Calculated properties

rev-vdW-DF2//r²SCAN+rVV10 gives S-covered NiAl(110) at a coverage of 17.3 S atoms/nm², starting from the clean surface (surface area of 0.92 nm² per cell) (remark: a rebuilt layer, which a real surface needn't reach; r2SCAN+rVV10 missed its lab check on level shifts; r2SCAN+rVV10's magnetism here may be an artefact) a work function of 5.60 eV and a change in work function from the unmodified surface of 0.72 eV.
LAK + Landauer transport gives the fcc Cu Σ11 (113)[1$\bar{1}$0] symmetric tilt GB with Zn at the boundary (Cu-site substitution, solute areal density 4.72 nm⁻²) (remark: the same calculation in r2SCAN missed its lab check on pure metals' clean boundaries; may not be converged) a specific resistance added to the clean boundary's of 0.0331 fΩ m², a specific resistance of 0.100 fΩ m², a mean electron reflection probability of 10.2 % and a Landauer conductance per area of 1.017 ×10¹⁵ S/m².
rev-vdW-DF2//r²SCAN+rVV10 gives H$_2$Se adsorbate on non-crystalline Al$_2$O$_3$ with an areal density of 7.2 OH groups per nm² (molecularly adsorbed at 0.90 per nm²) (remark: not checked against measurements; one small patch, and a learned potential made the glass; the surface is metastable, as it has a lower form) an adsorption energy (negative if bound) of -0.55 eV.
optB88-vdW//rev-vdW-DF2 gives CH$_3$CH(CH$_3$)CH$_3$* dissociation to CH$_3$C(CH$_3$)CH$_3$* + H* at the (10$\bar{1}$1) surface of ruthenium (remark: the same calculation in rev-vdW-DF2 missed its lab check) an activation barrier from the adsorbed reactant of 0.75 eV and an energy of the transition state relative to the gas-phase reactant of 0.11 eV.